[r²SCAN ΔSCF on r²SCAN+rVV10 geometries] SiO2 (amorphous, 4.1 surface OH per nm²), Cl atom (in Cl2Zr; bonded to Zr; one of 2 alike) of the adsorbed product of the step O-H* + O-ZrCl3* → (O)2ZrCl2* + HCl (earlier: ZrCl4 binds at O-H and loses Cl as HCl), coverage 0.69 per nm² (remark: not checked against measurements; one small patch, and a learned potential made the glass; the surface is metastable, as it has a lower form; the product may have lower forms): core-level Cl 2p3/2 binding-energy shift (relative to Cl bonded to Zr in gaseous ZrCl4) = -0.81 eV, initial-state part of the Cl 2p3/2 shift (relative to Cl bonded to Zr in gaseous ZrCl4) = -0.36 eV, final-state (screening) part of the Cl 2p3/2 shift (relative to Cl bonded to Zr in gaseous ZrCl4) = -0.45 eV